DFT results

1. CsAuO (#63): DFT-HSE06 energy of formation -0.8 eV per atom
2. Pb<sub>3</sub>TaTi<sub>2</sub>O<sub>9</sub> (#164): DFT-PBEsol energy of formation -2.3 eV per atom
3. Cu<sub>6</sub>Sn<sub>2</sub>BiSb (#187): PET-OMAD-S (machine-learned potential) energy of formation 0.2 eV per atom
4. Pt<sub>2</sub>Se<sub>3</sub> (#63): r²SCAN+rVV10 energy of formation -0.2 eV per atom
5. Sc4In3N7 (I4/mmm), I4/mmm order with 57% unlike pairs: TPSS (remark: doubtful: it includes the strain energy of another functional's geometry) energy of formation -1.0 eV per atom
6. MgZn2Te3 (Cm): DFT-PBEsol energy of formation -0.5 eV per atom
7. BaMnWO<sub>6</sub> (#149): LAK (remark: doubtful: it includes the strain energy of another functional's geometry) energy of formation -2.6 eV per atom
8. Mg<sub>2</sub>Co<sub>2</sub>Sn (#127): DFT-PBEsol energy of formation 0.0 eV per atom
9. Ti3PtO (Pm-3m): SevenNet-0 (machine-learned potential) energy of formation -1.3 eV per atom
10. Cd<sub>5</sub>ZnSSe<sub>5</sub> (#156): DFT-PBEsol energy of formation -0.6 eV per atom
11. NbMoC<sub>2</sub> (#187): DFT-HSE06 energy of formation -0.2 eV per atom
12. Sc3Rh2Ag3 (P-62m): DFT-PBEsol energy of formation -0.5 eV per atom
13. ordered Hf<sub>0.5</sub>Zr<sub>0.5</sub>SnO<sub>4</sub> (#6): DFT-r2SCAN energy of formation -2.8 eV per atom
14. CaTiRhP<sub>2</sub> (#119): TM (remark: doubtful: it includes the strain energy of another functional's geometry) energy of formation -1.0 eV per atom
15. Ti<sub>3</sub>S<sub>3</sub>Se<sub>2</sub>Te (#156): HSE06+D3(BJ) (remark: doubtful: it includes the strain energy of another functional's geometry) energy of formation -1.2 eV per atom
16. ordered Ba<sub>1.5</sub>Sr<sub>0.5</sub>NiSbO<sub>6</sub> (#115): DFT-r2SCAN (remark: doubtful: a missing or small moment may come from starting with too little spin, or none) energy of formation -2.1 eV per atom